C24H32N10O10Zn in P-1, triclinic was studied in r2SCAN+rVV10, where its mean Bader basin volume (Zn) equals 9.4 Å³, its mean Bader basin volume (C) equals 9.2 Å³, its mean Bader basin volume (O) equals 17.9 Å³, its mean Bader basin volume (N) equals 14.0 Å³ and its mean Bader basin volume (H) equals 4.1 Å³.
BiMg2RhO6 in R3, rhombohedral was studied in DFT-r2SCAN, where its bulk over shear modulus equals 1.93, its longitudinal sound speed equals 6.35 km/s, its transverse sound speed equals 3.51 km/s, its mean sound speed equals 3.92 km/s, its Debye temperature equals 520 K and its minimum lattice thermal conductivity equals 1.5 W/(m K).
AgAlGeSe4 in I-4, tetragonal was studied in r2SCAN+rVV10, where its elastic constant (C11) equals 54.4 GPa, its elastic constant (C12) equals 19.9 GPa, its elastic constant (C13) equals 34.9 GPa, its elastic constant (C33) equals 51.8 GPa, its elastic constant (C44) equals 25.4 GPa and its elastic constant (C66) equals 18.9 GPa.
La2Ir3CuGe4 in P-4m2, tetragonal was studied in DFT-r2SCAN, where its states at the Fermi level per eV per atom of its element (La 5d) equals 0.63, its states at the Fermi level per eV per atom of its element (La 4f) equals 0.077, its states at the Fermi level per eV per atom of its element (Ir 5d) equals 0.52, its states at the Fermi level per eV per atom of its element (Cu 3d) equals 0.13, its states at the Fermi level per eV per atom of its element (Ge 4s) equals 0.025 and its states at the Fermi level per eV per atom of its element (Ge 4p) equals 0.38.
Within r2SCAN+rVV10, C12H16NiO2S8 in P-1, triclinic is found to have an elastic constant (C44) of 11.3 GPa, an elastic constant (C55) of 9.6 GPa, an elastic constant (C66) of 5.8 GPa, an elastic constant (C14) of -0.9 GPa, an elastic constant (C15) of -1.1 GPa and an elastic constant (C16) of 1.1 GPa.
Within DFT-r2SCAN, Sc3PdGa5 in P-62m is found to have a shear modulus of 70.7 GPa, a Young's modulus of 174 GPa, a Poisson ratio of 0.23, a density of 6.27 g/cm³, a hydrostatic bulk modulus of 106 GPa and a universal anisotropy index of 0.17.
ZrGeTe3Se in Cmc21, orthorhombic was studied in r2SCAN+rVV10, where its electron mass within layers equals 0.33 m_e, its electron density of states mass equals 0.57 m_e, its effective density of conduction states at 300 K equals 1.1e+19 per cm³, its distance to the next conduction band equals 0.00 eV, its hole mass equals 0.52 m_e and its hole mass within layers equals 0.42 m_e.
Rb3NpF8 in I4/mmm was studied in r2SCAN+U, where its mean Bader charge (Rb) equals 0.92 e, its mean Bader charge (Np) equals 3.08 e and its mean Bader charge (F) equals -0.73 e.
Within r2SCAN+rVV10, C20H14N4 in P-1, triclinic is found to have a mean Bader basin volume (C) of 10.8 Å³, a mean Bader basin volume (H) of 6.3 Å³ and a mean Bader basin volume (N) of 13.1 Å³.
Hg(AsF6)Cl in C2, monoclinic was studied in DFT-r2SCAN, where its volume equals 16.1 Å³/atom.
Within DFT-HSE06, K2CuCoF6 in P4/mmm, tetragonal is found to have a sizes of the largest moments within atomic spheres (Co) of 2.65 μB and a sizes of the largest moments within atomic spheres (Cu) of 0.84 μB.
Within r2SCAN+U, Sr2LaMn2O7 in I4mm, tetragonal is found to have a states at the Fermi level per eV per atom of its element (Sr 4d) of 0.002, a states at the Fermi level per eV per atom of its element (La 5d) of 0.010, a states at the Fermi level per eV per atom of its element (La 4f) of 0.003, a states at the Fermi level per eV per atom of its element (Mn 3d) of 0.25 and a states at the Fermi level per eV per atom of its element (O 2p) of 0.050.